r2SCAN meta-GGA gives cubic neptunium platinum antimonide (NpPtSb) (space group F-43m) an energy above hull of 0.0 meV/atom, a cohesive energy of 5.27 eV/atom, a density of 12.29 g/cm³ and a formation energy with spin-orbit coupling of -1.023 eV/atom. r²SCAN+U gives monoclinic Fe3O2F4 (space group C2) a mean Bader charge (Fe) of 1.87 e, a mean Bader charge (O) of -1.22 e and a mean Bader charge (F) of -0.79 e.